DFT results

1. CaNiGe₂ (calcium nickel germanide) (No. 63): r²SCAN shear modulus G 42 GPa, Young's modulus E 109 GPa
2. Sr₁₆Fe₁₆O₄₇ (strontium iron oxide) (No. 139): r2SCAN+U shear modulus G 97 GPa, Young's modulus E 241 GPa
3. MnFeB₂ (manganese iron boride) (No. 26): r²SCAN shear modulus G 176 GPa, Young's modulus E 404 GPa
4. ZrCuSn intermetallic (No. 62): r²SCAN shear modulus G 57 GPa, Young's modulus E 149 GPa
5. TaO₅P (No. 62), non-spin-polarized: r2SCAN+U+rVV10 shear modulus G 62.6 GPa, Young's modulus E 165 GPa
6. KCrF₃ (potassium chromium fluoride) (No. 12): r2SCAN+U shear modulus G 20 GPa, Young's modulus E 53 GPa
7. VBO₄ (No. 82): r2SCAN+rVV10 shear modulus G 26 GPa, Young's modulus E 55 GPa
8. LaPtSi (lanthanum platinum silicide) (No. 109): r²SCAN shear modulus G 39 GPa, Young's modulus E 106 GPa